Calculated properties

## a-InGaZnO4, O atom (neighbours In at 2.12 Å (which has 4 O), Ga at 2.12 Å (6 O), In at 2.13 Å (6 O), In at 2.42 Å (6 O); 2.21 Å from the defect) at an O vacancy (charge +2; the missing O was bonded to 3 In and 1 Ga; nearest metals In at 2.1 Å, Ga at 2.3 Å, In at 2.5 Å, In at 3.0 Å and Ga at 3.3 Å), 1 eV broadening, energies calibrated against the measured ZnO peak
r2SCAN with half a core hole results
remark: such values missed their lab check; a learned potential made the glass; includes a lasting rearrangement of the glass
leading-edge position of the O K-edge XAS at σ_abs = 0.25 Mb: 531.16 eV
center of gravity of the O K-edge absorption from 528 to 548 eV: 538.43 eV
energy position of peak 1 of 3 in the O K-edge X-ray absorption near-edge structure: 534.9 eV
photon energy of O K-edge absorption peak 2 of 3: 537.5 eV
energy of the 3rd of 3 absorption maxima at the oxygen K edge: 546.7 eV